Computed values

W diffusion along the (11-22)[1-100] symmetric tilt grain boundary in hcp Ru; GGA-PBEsol (remark: the same calculation in r2SCAN missed its lab check); ΔE for moving the solute from its most stable bulk Ru site to the segregation site (negative = downhill) -0.18 eV
isolated Au adatom at a close-packed step edge of Ni(100); RPBE; d(Ni)_min at the bottom of the step 2.62 Å; adatom Bader charge at the step's foot -0.35 e; absolute value of the Hirshfeld magnetic moment at the step's foot 0.02 Bohr magnetons